Calculated properties

Formula	Case	Functional	Remark	Result
CH3CHO on Ru/Si-terminated RuSi(110) (CsCl prototype)	-	detailed balance with unit sticking on optB88-vdW//rev-vdW-DF2	the same calculation in rev-vdW-DF2 missed its lab check on binding energies	log10 of the desorption rate constant in s⁻¹ (200 °C) 9.6; log10 of the desorption rate constant in s⁻¹ (300 °C) 11.0; log10 of the desorption rate constant in s⁻¹ (400 °C) 11.9
yttrium and niobium co-doped tetragonal-phase ZrO2 (P42/nmc), at 3.12% and 3.12% of cation sites, respectively	no applied stress, one SQS realization with cell contents Zr30YNbO64	hybrid DFT (HSE06)	not checked against measurements	calculated band gap (counting any defect levels) 5.1 eV
amorphous In-Ga-Zn oxide (In:Ga:Zn = 2:1:3)	In atom (neighbours O at 2.11, 2.13, 2.16 and 2.18 Å; nearest metal Zn at 3.03 Å; 5.76 Å from the defect) at an O vacancy (charge +1; the missing O was bonded to 2 In, 1 Ga and 1 Zn; nearest metals In at 2.4 Å, In at 2.4 Å, Zn at 2.5 Å, Ga at 2.7 Å and Ga at 3.2 Å)	DFT (r2SCAN)	not checked against measurements; a learned potential made the glass; it may ionize in a larger cell; this method's Ga and In couplings were 30 to 70% too small in two measured radicals; the isotropic part lacks core polarization; this form is never the stable one in HSE06	isotropic ¹¹⁵In hyperfine coupling 1640 MHz; principal ¹¹⁵In hyperfine value (smallest in size) 1588 MHz; principal ¹¹⁵In hyperfine value (middle in size) 1593 MHz; principal ¹¹⁵In hyperfine value (largest in size) 1740 MHz
ZrO2 with the monoclinic P21/c structure and dual cation substitution by Y (6.25%) and Nb (6.25%)	in-plane lattice fixed to the polar phase's (001) plane at 0% biaxial strain, most stable orientation of this phase, one Zr28Y2Nb2O64 special quasirandom structure	DFT (LDA)	not checked against measurements	shortest edge of the pseudocubic cell 5.023 Å; middle edge of the pseudocubic cell 5.217 Å; longest edge of the pseudocubic cell 5.236 Å